First-principles data

crystal  functional  result
cubic RbMnF3(111) on top of orthorhombic SrCO3(001)  r²SCAN+rVV10 with HSE06 band edges  valence band step from SrCO3 to RbMnF3 0.314 eV; conduction band step from SrCO3 to RbMnF3 -0.603 eV
cubic LaN(100) on top of tetragonal CuGaS2(101)  r²SCAN+rVV10 with HSE06 band edges  valence band step from CuGaS2 to LaN 1.15 eV; conduction band step from CuGaS2 to LaN -0.390 eV
orthorhombic Ca2Si(011) on top of monoclinic Sr2B2O5(001)  r²SCAN+rVV10 with HSE06 band edges  valence band step from Sr2B2O5 to Ca2Si 4.96 eV; conduction band step from Sr2B2O5 to Ca2Si -0.527 eV
orthorhombic Sc2S3(001) on top of trigonal HfSe2(0001)  r²SCAN+rVV10 with HSE06 band edges  valence band step from HfSe2 to Sc2S3 0.160 eV; conduction band step from HfSe2 to Sc2S3 1.09 eV
tetragonal LuPO4(110) on top of monoclinic ZrO2(110)  r²SCAN+rVV10 with HSE06 band edges  valence band step from ZrO2 to LuPO4 -1.49 eV; conduction band step from ZrO2 to LuPO4 1.60 eV
orthorhombic CuSbS2(001) on top of tetragonal PbTiO3(100)  r²SCAN+rVV10 with HSE06 band edges  valence band step from PbTiO3 to CuSbS2 0.375 eV; conduction band step from PbTiO3 to CuSbS2 -0.843 eV
cubic RbF(100) on top of cubic GaAs(100)  r²SCAN+rVV10 with HSE06 band edges  valence band step from GaAs to RbF -5.14 eV; conduction band step from GaAs to RbF 1.29 eV
trigonal SrMg2Sb2(0001) on top of tetragonal Ag2BaGeS4(100)  r²SCAN+rVV10 with HSE06 band edges  valence band step from Ag2BaGeS4 to SrMg2Sb2 1.54 eV; conduction band step from Ag2BaGeS4 to SrMg2Sb2 1.21 eV